Simulation summary

DFT-r2SCAN gives Fe<sub>4</sub>Co<sub>3</sub> (I4/mmm) an a-axis lattice constant of 2.836 Å, a unit-cell edge length c of 19.98 Å, a density ρ of 8.271 g cm⁻³, a mean NN distance of 2.453 Å and a separation of the closest pair of atoms of 2.451 Å.

PBEsol+D3(BJ) predicts that a nanosheet of InGa<sub>3</sub>Se<sub>4</sub> (remark: doubtful) has an E<sub>vac</sub> − E<sub>CBM</sub> of 4.21 eV.